{"compound": "CuSe2", "space_group": "Pa-3", "system": "(001) surface, 12.0 Å film", "method": "LDA", "mean distance to the nearest neighbour [Å]": 2.389, "distance between the film's outermost nuclei [Å]": 10.32, "shortest distance between two atoms [Å]": 2.348}
{"compound": "cubic B4PN3", "space_group": "No. 215", "method": "SCAN", "hole mass (harmonic mean over directions) [m_e]": 0.413, "energy of mixing from BN and BP in the F-43m structure [meV/atom]": 505.9}